Computed values

[GGA-PBEsol] Rh3W(100) surface in Pmmn, #59, film 10.8 angstroms in thickness: density of states within about 0.2 eV of the Fermi level = 1.057 states/eV per atom
[GGA-PBEsol] Sc6PtS2 in P-62m: bulk modulus = 92 GPa
[r²SCAN] AlCrTiC in P-6m2, #187, neutral V_Al (next to 6 Al and 6 Cr), 32-atom simulation cell, with respect to the elemental phases (remark: doubtful: the cells may be in different spin or electronic states, so their differences needn't come from the stated change): formation energy = 1.37 eV
[PET-OMAD-S (machine-learned potential)] BiSn2LiSe4 in P2/m, #10, Hf_Bi, site fraction 1/4: substitution energy = -2.08 eV
[LDA] Al4PtRu in R-3m, #166, neutral Ru_Al (4-fold site), 24-atom simulation cell, with respect to the elemental phases (remark: doubtful: it includes the strain energy of another functional's geometry): formation energy = 2.19 eV
[GGA-PBEsol] Al3Ni2CoZr3, (10-10)-oriented film, ca. 12 Å thick, in the ordered crystal's own setting, outermost Ni sites occupied by Fe: mean distance to the nearest neighbour = 2.504 Å, height between the outermost atoms = 10.26 Å, distance from a replaced site to the nearest atom of the rest of the film = 2.488 Å
[SevenNet-l3i5 (machine-learned potential)] NiYAs in Cmcm, #63: bulk modulus = 109 GPa
[GGA-PBEsol] ZrTaCSn(10-10) surface in P-3m1, #164, film 11.4 angstroms in thickness: surface energy = 2.54 J/m²
[mBEEF] Zn3CdS2Te2 in P-4m2, #115, As_S, site fraction 1/8 (remark: doubtful: it includes the strain energy of another functional's geometry): substitution energy = 2.03 eV
[LDA] Al4Ga3N3As4 in Imm2, #44 (remark: doubtful: it includes the strain energy of another functional's geometry): formation energy = -0.44 eV per atom
[SevenNet-0 (machine-learned potential)] ScGe2TaO8 in I-4m2, #119, neutral H_i, 24-atom simulation cell, with respect to the elemental phases: formation energy = 0.27 eV
[LDA] TlY3 in R-3m, #166, Hg_Tl, +0.75% biaxial strain in the (111) plane, 1/9 doping (remark: doubtful: it includes the strain energy of another functional's geometry): substitution energy = 0.13 eV